Computed values

LaAgIn5 (space group #123), -1.5% equibiaxial strain in (001) by MS-B86bl -> calculated band gap 0.0 eV
Y3TiO6 (space group #146) by HSE06 hybrid DFT -> calculated band gap 2.5 eV
Ir3Ni2 (space group #166) by PET-OMat-S (machine-learned potential) -> lowest optical phonon at the zone centre (negative if imaginary) 59.05 cm⁻¹
ScTa2Ga4 (space group #139), -0.75% equibiaxial strain in (001) by DFT (PBEsol) -> density of states within about 0.2 eV of the Fermi level 0.383 states/eV per atom, energy relative to the unstrained cell 1.819 meV/atom, mean in-plane stress, positive in tension -2.254 GPa
Mn2Au3 (space group #139) by PBEsol+DMFT -> largest lasting moment of a d shell in the paramagnet 3.831 μB, largest instantaneous moment of a d shell 3.925 μB
LiAgAl2Se4 (space group I-4) by MACE-MPA-0 (machine-learned potential) -> lowest optical phonon at the zone centre (negative if imaginary) 42.85 cm⁻¹
Ta2Cd (space group I4/mmm) by HSE06 hybrid DFT -> lowest optical phonon at the zone centre (negative if imaginary) 140.9 cm⁻¹
ZrAu3 (space group #59), +1.5% equibiaxial strain in (010) by r2SCAN meta-GGA -> volume 18 Å³/atom
Ag3TiF7 (space group #160) by PET-MAD-S 1.6 (machine-learned potential) -> volume 13 Å³/atom
CaCuAuSn2 (space group P1) by r2SCAN meta-GGA -> density 7.825 g/cm³, mean distance to the nearest neighbour 2.740 Å, lattice constant a 4.953 Å, lattice constant b 8.761 Å, lattice constant c 10.61 Å
C2H8IN (space group C2/m) by DFT-LDA -> calculated band gap 4.2 eV
Rb3BiAs6Se12 (space group #147), in the K3BiAs6Se12 lattice by DFT (PBEsol) (remark: doubtful) -> hole mass (harmonic mean over directions) 1.083 m_e
Au2CdGeS4 (space group #31) by r2SCAN meta-GGA -> lattice constant a 7.873 Å, lattice constant b 7.204 Å, lattice constant c 6.587 Å, density 6.287 g/cm³, mean distance to the nearest neighbour 2.297 Å, shortest distance from Cd to its first shell of neighbours 2.542 Å
arsenic trifluoride (space group #40) by HSE06+D3 -> lattice constant a 7.196 Å, density 3.196 g/cm³, mean distance to the nearest neighbour 1.748 Å
CoPt4Ni3Si4 (space group Pm), -1.5% biaxial strain in the (001) plane by DFT (PBEsol) -> volume 12 Å³/atom
Co3Cu4 (space group #160) by r2SCAN meta-GGA -> net magnetic moment 0.8 μB/atom